## Rh$_3$Al$_4$ (No. 166), neutral H in an interstitial position (H$_{i}$), 28-site supercell
r2SCAN meta-GGA results
DOS near E$_F$ (about ±0.4 eV): 0.367 states/eV per atom

## Mn$_2$Fe$_2$Co(10-11) slab (No. 166), 6.3 Å slab
PBEsol+DMFT results
long-time d-shell moment in the paramagnet (maximum over sites): 2.754 Bohr magnetons
largest instantaneous d-electron local moment: 3.171 Bohr magnetons

## tantalum diarsenide (TaAs$_2$) (No. 139)
DFT (PBEsol) results
elastic modulus C$_{13}$: 89.69 GPa
elastic modulus C$_{33}$: 284.6 GPa
elastic modulus C$_{44}$: 77.00 GPa
Poisson's ratio (Hill): 0.257
aggregate compressional wave velocity V$_P$: 5.007 km/s
polycrystalline shear wave velocity: 2.862 km/s

## TiTa2AlC2 (P63/mmc), neutral Ta vacancy, 48-atom cell, from the pure elements
MACE-MPA-0 (machine-learned potential) results
defect formation enthalpy ΔH$_f$: 4.3 eV

## Zn$_3$Ga$_5$ (No. 166)
HSE06 hybrid DFT results
remark: doubtful
DOS near E$_F$ (about ±0.4 eV): 0.320 states/eV per atom

## Co$_2$Pd$_3$Ni(11-20) slab (No. 156), 5.3 Å slab
EAM (force field) results
surface energy: 1.8 J m⁻²

## Cs$_6$Na$_3$Ir$_3$OCl$_{17}$ (No. 1)
r²SCAN+D3(BJ) results
maximum site-projected spin moment: 0.495 Bohr magnetons

## PdZnIn$_4$ (No. 123)
r²SCAN+SOC results
DOS near E$_F$ (about ±0.4 eV): 0.315 states/eV per atom

## MgPt6Pd (Fm-3m), neutral H interstitial, 32-atom cell, from the pure elements
HSE06 hybrid DFT results
remark: doubtful: it includes the strain energy of another functional's geometry
defect formation enthalpy ΔH$_f$: 0.3 eV

## ordered Sr$_{0.5}$Ca$_{0.5}$Si$_2$(11-20) slab (No. 164), 3.9 Å slab
DFT (PBEsol) results
remark: doubtful
DOS near E$_F$ (about ±0.2 eV): 0.331 states/eV per atom

## ordered SnS$_{1.6}$Se$_{0.4}$ (No. 12), 2D sheet, 1 ML
r²SCAN+D3(BJ)-ATM results
CBM depth below vacuum: 5.2 eV

## Hf$_2$NiSi$_2$(100) slab (No. 127), 12.3 Å slab
HSE06 hybrid DFT results
work function Φ: 3.6 eV